formula & space group & functional & remark & result \\
\hline
Pa$_{4}$VS$_{5}$ & No. 166 & r2SCAN & the magnetic order is undecided & max. atomic moment 2.17 Bohr magnetons; magnetisation μ$_{0M}$ 0.02 T; absolute spin polarisation at the Fermi level 1 % \\
RbNbI3 & P63/mmc & r²SCAN+rVV10 & - & max. atomic moment 1.82 Bohr magnetons; magnetisation μ$_{0M}$ 0.00 T; magnetic energy difference ΔE = E$_{other}$ − E$_{FM}$ (lowest-energy other order) -183 meV per magnetic atom \\
Sr4FeO5 & Immm & r²SCAN+rVV10 & - & max. atomic moment 3.24 Bohr magnetons; magnetisation μ$_{0M}$ 0.00 T; magnetic energy difference ΔE = E$_{other}$ − E$_{FM}$ (lowest-energy other order) -129 meV per magnetic atom \\
Cs$_{4}$Mn$_{2}$F$_{11}$ & No. 107 & r²SCAN+U & the magnetic order is undecided & max. atomic moment 3.23 Bohr magnetons; magnetisation μ$_{0M}$ 0.23 T; magnetic energy difference ΔE = E$_{other}$ − E$_{FM}$ (lowest-energy other order) 0.0 meV per magnetic atom \\